Calculated properties

orthorhombic MnNiS4 in Imma by DFT-HSE06 (remark: not the ground state) => density of states within about 0.4 eV of the Fermi level 0.085 states/eV per atom, spin polarisation near the Fermi level 63.33 %, largest spin moment on one atom 3.392 μB
L10 TiAl, Ru substituting for Ti, Ru doping level: 6.25% by DFT-PBEsol => density of states within about 0.4 eV of the Fermi level 0.864 states/eV per atom
Gd2Mo3O12 in P-421m, Cl substituting for O (site 3 of 4), 1 in 24 by DFT-PBEsol => theoretical widest gap near the Fermi level 2.716 eV, theoretical gap between filled and empty levels 0.551 eV
trigonal ordered Hg0.375Zn0.625S0.875Se0.125 in P3m1, neutral Hg vacancy defect (site 3 of 3), calculated in a cell of 48 atoms by DFT-r2SCAN (remark: doubtful: the moment doesn't fit the electron count, so bands are partly filled on this k-mesh) => net spin moment of the cell 0.618 μB, largest spin moment on one atom 0.101 μB